{"compound": "ScCo6Ge6", "space_group": "P6/mmm", "system": "(10-11)-oriented surface, 7.5 Å thick layer", "method": "r2SCAN+rVV10", "density of states within about 0.2 eV of the Fermi energy [states/eV per atom]": 0.731}
{"compound": "Ti2Nb2Mo5", "space_group": "Immm", "method": "DFT-PBEsol", "density of states within about 0.4 eV of the Fermi energy [states/eV per atom]": 0.929, "mixing enthalpy with respect to I4/mmm Nb4Mo5 and I4/mmm Ti4Mo5 [meV/atom]": 1.588}
{"compound": "NaAlSe2", "space_group": "C2/m", "system": "(001) surface, 5.6 Å film", "method": "DFT-HSE06", "electron affinity χ [eV]": 3.49}
{"compound": "LaCu2F6", "space_group": "C2/m", "system": "(110)-oriented surface, 7.4 Å thick layer", "method": "DFT-PBEsol", "magnetic moment [μB/atom]": 0.11}
{"compound": "Mg2PtPd3", "space_group": "Cmmm", "system": "(010)-oriented surface, 6.1 Å thick layer", "method": "r2SCAN+SOC", "work function [eV]": 4.44}
{"compound": "Cs2Ni3S4", "space_group": "P6_3/mmc", "system": "lithium-on-nickel substitution, substituted fraction x = 1/12", "method": "BLYP", "remark": "doubtful: the moment doesn't fit the electron count, so bands are partly filled on this k-mesh", "total spin magnetic moment of the cell [Bohr magnetons]": 0.838, "largest local magnetic moment (spin contribution) [Bohr magnetons]": 0.236}
{"compound": "Ta5Rh", "space_group": "Cmmm", "system": "(010)-oriented surface, 20.3 Å thick layer", "method": "DFT-r2SCAN", "density of states within about 0.2 eV of the Fermi energy [states/eV per atom]": 0.817}
{"compound": "SrPd2P4", "space_group": "I4/mmm", "method": "DFT-r2SCAN", "atomic volume [Å³ per atom]": 19.4}